| Crystal | Symmetry | System | Method | MLIP activation barrier Ea for NH3 dissociation from the gas phase at MLIP-optimized geometries [eV] | Energy barrier for NH3(ads) dissociation from a machine learning force field (MLFF), with structures optimised by the same model [eV] |
|---|---|---|---|---|---|
| Na-Cu-Ag compound Na2CuAg3 | P6_3/mmc | (10-10) slab | PET-MAD (on structures that it relaxed, not DFT) | 0.87 | 1.44 |